| Formula | Case | Method | Remark | Result |
|---|---|---|---|---|
| gaseous Cr(C6H6)(CO)3 | name: (benzene)tricarbonylchromium | r²SCAN-D4//ωB97X-D3(BJ) | not checked against measurements; the double hybrid and the other functionals disagree; an electronic state is unsure | IE_v 7.49 eV |
| gaseous Ni(MeCp)(allyl) | name: (allyl)(methylcyclopentadienyl)nickel | r²SCAN-D4//ωB97X-D3(BJ) | not checked against measurements; the double hybrid and the other functionals disagree; this method's vertical and adiabatic electronic energies are in an impossible order, so at least one is poor | IE_v 6.69 eV |
| gaseous MnCp(CO)(NH3) | name: ammine(carbonyl)(cyclopentadienyl)manganese | r²SCAN-D4//ωB97X-D3(BJ) | not checked against measurements; a ground state's spin is unsure; an electronic state is unsure | IE_v 6.04 eV |
| gaseous BCl2(hmds) | name: (bis(trimethylsilyl)amino)dichloroborane | ωB97M-V//ωB97X-D3(BJ) | - | IE_v 9.37 eV |
| gaseous MgCl(NEtMe) | name: chloro(ethylmethylamido)magnesium | B2GP-PLYP-D3(BJ)//ωB97X-D3(BJ) | not checked against measurements | IE_v 7.73 eV; AIE 7.47 eV; EA (adiabatic) 0.65 eV; anion VDE 1.48 eV |
| gaseous Y(SMe)3 | name: tris(methanethiolato)yttrium | CCSD(T)//ωB97X-D3(BJ) | not checked against measurements | IE_v 8.85 eV; AIE 8.10 eV; E(neutral) − E(anion) with both at the neutral equilibrium geometry 0.87 eV; EA (adiabatic) 1.07 eV; anion VDE 1.22 eV |
| gaseous Pd(OH)(hfac) | name: (hexafluoroacetylacetonato)(hydroxo)palladium | r²SCAN-D4//ωB97X-D3(BJ) | not checked against measurements | IE_v 8.80 eV; AIE 8.68 eV; E(neutral) − E(anion) with both at the neutral equilibrium geometry 2.28 eV; EA (adiabatic) 2.63 eV; anion VDE 3.26 eV |
| gaseous AsCl2(NHtBu) | name: (tert-butylamino)dichloroarsine | CCSD(T)//ωB97X-D3(BJ) | not checked against measurements | IE_v 9.39 eV; EA (adiabatic) 1.32 eV; anion VDE 2.96 eV |